Simulation summary

PBEsol gives a neutral Al vacancy in Ni2TiAl [Fm-3m] (32-atom cell) a density of states within about 0.4 eV of the Fermi level of 0.787 states/eV per atom.
r2SCAN gives the (101) surface of PtS [P42/mmc] (6.0 Å film) a surface energy of 0.88 J/m².
PBE+D3(BJ) gives V2PAsS6 [Cm] a density of states within about 0.2 eV of the Fermi level of 0.512 states/eV per atom, a spin polarisation near the Fermi level of 99.85 % and a largest spin moment on one atom of 1.807 μB.
r2SCAN gives a 2D sheet of stage-2 LiC12 (1 layer) a density of states at the Fermi level of 0.182 states/eV per atom.
PBEsol predicts that orthorhombic ruthenium cobalt silicide (RuCo3Si8) [Cmmm] has a density of states within about 0.4 eV of the Fermi level of 0.397 states/eV per atom.
r2SCAN predicts that zinc-blende boron nitride(110) (9.0 Å film) has an electron affinity of 4.02 eV. In the lab, BN (cubic, F-43m) shows an electron affinity of -0.3 eV.
PET-OMAD-S (machine-learned potential) predicts that trigonal hafnium niobium aluminum carbide (HfNbAlC) [P-3m1] (remark: without LO-TO splitting) has a top optical phonon of 625 cm⁻¹.
r2SCAN+D3(BJ) predicts that P substituting for Te (site 3 of 3) in SbTe [P-3m1] (1 in 18) (remark: doubtful) has a calculated gap between filled and empty levels of 0.000 eV.
PBE gives CsCl-type rhodium aluminide(110) (12.7 Å film) a surface energy of 1.74 J/m².
r2SCAN gives monoclinic ordered MgSe0.4Te0.6(100) [C2/m] (9.2 Å film) a mean distance to the nearest neighbour of 2.713 Å, a distance between the film's outermost nuclei of 10.11 Å and a shortest distance between two atoms of 2.547 Å.
PBEsol predicts that ReCrO6 [P4/mmm] (remark: doubtful) has a density of states within about 0.4 eV of the Fermi level of 0.288 states/eV per atom.
HSE06@PBE predicts that a 2D sheet of monoclinic ordered MoS0.25Se1.75 [Cm] (1 layer) has a calculated band gap of 1.93 eV.
PW91 gives tetragonal ordered Zr0.2Ti0.8N(001) [I4/m] (6.4 Å film) (remark: doubtful: it includes the strain energy of another functional's geometry) a surface energy of 1.26 J/m².
PET-OMat-S (machine-learned potential) predicts that Pt3Te2Se2S2 [P1] has an elastic Debye temperature of 209.2 K.
PET-MAD-S 1.6 (machine-learned potential) predicts that monoclinic IrPt3Ge2Si2 [Pm] has a bulk modulus of 146 GPa.
PBE predicts that rhombohedral Zr3Ge3N8 [R-3m] (remark: doubtful: it includes the strain energy of another functional's geometry) has an energy of formation of -0.54 eV per atom.